crystal  space group  method  result
Ca3Ge  Cmcm  r2SCAN meta-GGA  Ge 4s electron count per atom (filled states) 1.8; germanium 4s band centre (filled states only, Fermi level at zero) -7.92 eV; Ge 4p electron count per atom (filled states) 4.5; germanium 4p band centre (filled states only, Fermi level at zero) -1.60 eV
Co2 Sc6 Te1  Immm, orthorhombic  r2SCAN meta-GGA  Te 5p electron count per atom (filled states) 4.5; tellurium 5p band centre (filled states only, Fermi level at zero) -5.08 eV
Ga1 Ru5 V4  P4/mmm, tetragonal  r2SCAN meta-GGA  V 3d electron count per atom (filled states) 3.8; vanadium 3d band centre (filled states only, Fermi level at zero) -2.85 eV; Ru 4d electron count per atom (filled states) 7.3; ruthenium 4d band centre (filled states only, Fermi level at zero) -3.46 eV; Ga 4s electron count per atom (filled states) 1.0; gallium 4s band centre (filled states only, Fermi level at zero) -8.01 eV
Ca1 Ge2 Pd5 Sr1  P4/mmm, tetragonal  r2SCAN meta-GGA  Pd 4d electron count per atom (filled states) 9.5; palladium 4d band centre (filled states only, Fermi level at zero) -3.00 eV; Ge 4s electron count per atom (filled states) 1.4; germanium 4s band centre (filled states only, Fermi level at zero) -9.29 eV; Ge 4p electron count per atom (filled states) 3.1; germanium 4p band centre (filled states only, Fermi level at zero) -3.49 eV
K3Ba2NpO6  C2/m  r2SCAN+U  Np 5f electron count per atom (filled states) 3.6; occupied Np 5f band centre relative to the VBM -1.60 eV; O 2p electron count per atom (filled states) 5.0; occupied O 2p band centre relative to the VBM -2.56 eV
BaGdCo2O5  P4/mmm  r2SCAN+U  Co 3d electron count per atom (filled states) 7.1; cobalt 3d band centre (filled states only, Fermi level at zero) -3.32 eV; O 2p electron count per atom (filled states) 5.1; oxygen 2p band centre (filled states only, Fermi level at zero) -2.91 eV
Cs3SrAs2O6  P-3m1  r2SCAN meta-GGA  O 2p electron count per atom (filled states) 5.1; oxygen 2p band centre (filled states only, Fermi level at zero) -2.78 eV
C10H8Cl2O4  P-1, triclinic  r2SCAN+rVV10  Cl 3p electron count per atom (filled states) 5.0; occupied Cl 3p band centre relative to the VBM -2.89 eV